Calculated properties

With r²SCAN, we obtain for an Pt atom inserted into amorphous TaC (relaxed from the largest voids, site-averaged) (remark: this method missed its lab check; a learned potential made the glass; the glass settled further at some sites; some hops end in hardly any well; single hops understate the barrier to diffusion) a lowest single-hop migration barrier of 1.84 eV and an insertion energy at the transition state of the easiest hop, with respect to bulk Pt of 1.30 eV.

With PBEsol on r²SCAN geometries, we obtain for an Bi atom inserted into amorphous Ru50Zr50 (relaxed from the largest voids, site-averaged) (remark: the same calculation in r2SCAN missed its lab check; a learned potential made the glass; single hops understate the barrier to diffusion) a lowest single-hop migration barrier of 1.37 eV.